Computed values

We ran r²SCAN+rVV10 on the reaction Si-H* + MoO2Cl2 → Si-MoO2Cl* + HCl (ligand exchange on a hydrogen-ended surface) on 4H-SiC(0001), with one H on each top Si atom (lateral cell area of 0.98 nm²) (remark: not checked against measurements; a spin crossing wasn't calculated; on the hexagonally stacked one of this polytype's two terraces; the saddle covers only part of the step) and found that its E_a from the adsorbed state is 1.08 eV and its saddle-point energy relative to the separated reactants is 0.81 eV.
We ran RPBE//r²SCAN+rVV10 on the reaction O-H* + TiCl4 → O-TiCl3* + HCl (first ligand exchange) on hydroxylated wurtzite ZnO(10-10), with 3.0 terminal OH, 3.0 bridging OH and 3.0 H2O per nm² (lateral cell area of 1.34 nm²) (remark: r2SCAN+rVV10 missed its lab check on barriers; a lower path may exist; other bonds change too) and found that its E_a from the adsorbed state is 0.71 eV, its saddle-point energy relative to the separated reactants is 0.86 eV, its activation energy of the reverse reaction starting from the adsorbed products is 0.55 eV and its max(E_j − E_i) over all states i and later states j of the reaction path, including the desorbed state is 0.86 eV.
When the etch step (*Si)2(*SiH)GeH + H2O(g) → (*Si)(*SiH)GeH(OH) + *SiH (H2O breaking the Ge-Si back bond) on Si0.5Ge0.5(100)-(2×1), with one H on each dimer atom (initial bond lengths at one Ge site: Ge–H 1.54 Å, Ge–Si 2.40, 2.41, 2.44 Å, cell area 1.22 nm²) is calculated with ωB97M-V//r²SCAN+rVV10 with a CCSD(T) cluster correction (remark: r2SCAN+rVV10 missed its lab check on barriers; one random arrangement of the alloy), the E_a from the adsorbed state is 2.12 eV, the transition-state energy vs. reactants at infinite separation is 1.88 eV, the reverse activation barrier, E_a,rev is 1.14 eV and the highest overall barrier between any state and a later state on the energy profile is 2.12 eV.
We ran r²SCAN+rVV10 on the reaction W(CO)5* → W(CO)4* + CO* (further dissociation; following W(CO)6 → W(CO)5* + CO*; the grafted W is bonded to four Mo of the surface) on bare Mo(110) surface (lateral cell area of 1.12 nm²) (remark: not checked against measurements; the products lie above the transition state) and found that its activation energy from an intermediate is 0.50 eV and its energetic span δE, max(E_j − E_i) with state j after state i is 0.56 eV.